{"formula": "In2Ba", "sg": "Imma, orthorhombic", "case": "biaxially strained by -1.5% in the (001) plane", "xc": "r²SCAN", "d_max from Ba to its first coordination shell [Å]": 4.379, "relative change in the (001) interplanar spacing [%]": 1.325}
{"formula": "Ba2Tl2O5", "sg": "Ima2", "case": "+1.2% biaxial strain in the (001) plane", "xc": "r²SCAN", "d_max from Ba to its first coordination shell [Å]": 2.988, "relative change in the (001) interplanar spacing [%]": -1.192}
{"formula": "ScBa2O3", "sg": "Immm, orthorhombic", "case": "+1.5% uniaxial deformation along [001]", "xc": "r²SCAN", "d_max from Ba to its first coordination shell [Å]": 2.840, "average transverse strain [%]": -0.441}
{"formula": "BaHBrCl", "sg": "Pm", "case": "-1% biaxial strain in the (001) plane", "xc": "r²SCAN", "d_max from Ba to its first coordination shell [Å]": 4.130, "relative change in the (001) interplanar spacing [%]": 0.945}
{"formula": "V3Ba2O9", "sg": "P21, monoclinic", "case": "biaxially strained by -1% in the (001) plane", "xc": "r²SCAN", "d_max from Ba to its first coordination shell [Å]": 3.205, "relative change in the (001) interplanar spacing [%]": 0.613}
{"formula": "Al4SrBaS4Se4", "sg": "C222, orthorhombic", "xc": "r²SCAN", "d_max from Ba to its first coordination shell [Å]": 3.348}
{"formula": "BaZnO2 (barium zinc oxide)", "sg": "Cmcm, orthorhombic", "case": "biaxially strained by -1% in the (001) plane", "xc": "HSE", "d_max from Ba to its first coordination shell [Å]": 2.739, "relative change in the (001) interplanar spacing [%]": 0.687}
{"formula": "CaSr2BaO4", "sg": "Cmmm, orthorhombic", "case": "biaxially strained by -1.6% in the (001) plane", "xc": "r²SCAN", "d_max from Ba to its first coordination shell [Å]": 2.679, "relative change in the (001) interplanar spacing [%]": 1.200}